DFT results

Ge2O6Pb in #162 by r²SCAN -> formation energy -1.5 eV per atom
INpS in #59 by r²SCAN+rVV10 -> formation energy -1.8 eV per atom
F2H5P in #67 by r²SCAN+D4 -> formation energy -0.8 eV per atom
CdO2Sr in #166 by r²SCAN+rVV10 -> formation energy -2.2 eV per atom
Cr2RhS4 in #227 by r²SCAN -> formation energy -0.8 eV per atom
Ba2CuAlS4 in Fddd by HSE -> formation energy -1.6 eV per atom
NiS3 in #204 by r²SCAN+rVV10 -> formation energy -0.2 eV per atom
CrGaS3 in #12 by GGA-PBE -> formation energy -0.7 eV per atom
MnThF8 in Amm2 by r²SCAN -> formation energy -3.5 eV per atom
MgMn4O8 in #8 by r²SCAN -> formation energy -2.2 eV per atom
BaO6TiW in #150 by r²SCAN -> formation energy -3.0 eV per atom
double perovskite Ba2CoMoO6 by r²SCAN+U -> formation energy -2.5 eV per atom
BBeLiO3 in #9 by r²SCAN -> formation energy -2.7 eV per atom
As3BaMn2Ni2 in #115 by r²SCAN -> formation energy -0.6 eV per atom
Lu2Ni12P7 in #174 by r²SCAN -> formation energy -0.8 eV per atom
MgO4V3 in #47 by r²SCAN+U -> formation energy -2.3 eV per atom
Cl2TeTh in #62 by r²SCAN -> formation energy -2.1 eV per atom
Mg(ClO4)2 (magnesium perchlorate) in #2 by r²SCAN+rVV10 -> formation energy -0.6 eV per atom [measured: Mg(ClO4)2 (P21/c): formation enthalpy = -135.97 kcal/mol (298 K)]
B4OsU in #55 by r²SCAN -> formation energy -0.5 eV per atom
CdIn2PbTe4 in #23 by r²SCAN+rVV10 -> formation energy -0.4 eV per atom
AuF2Gd3O4 in #2 by r²SCAN -> formation energy -3.3 eV per atom
MgNZr2 in #164 by r²SCAN+rVV10 -> formation energy -1.0 eV per atom
AgCsF5 in #4 by GGA-PBEsol -> formation energy -1.5 eV per atom
Sr5Au2O8 in I4/mmm by r²SCAN -> formation energy -2.2 eV per atom
AgInTe2 in Fm-3m by r²SCAN -> formation energy 0.2 eV per atom [measured: AgInTe2 (I-42d): formation enthalpy = -123 kJ/mol]
Heusler MnRu2Si in #225 by r²SCAN -> formation energy -0.6 eV per atom
CoF4Na in #14 by r²SCAN -> formation energy -2.5 eV per atom
MnAl2C2 in P2/c by r²SCAN -> formation energy 0.0 eV per atom
N4Nb3O2Rb in #12 by r²SCAN+rVV10 -> formation energy -1.6 eV per atom
Al2BeO6V in #19 by r²SCAN+U -> formation energy -3.1 eV per atom
BGdRh4 in #191 by r²SCAN -> formation energy -0.6 eV per atom
RbI (rubidium iodide) in #216 by r²SCAN -> formation energy -1.6 eV per atom [measured: RbI (Fm-3m): formation enthalpy = -79 kcal/mol (298 K)]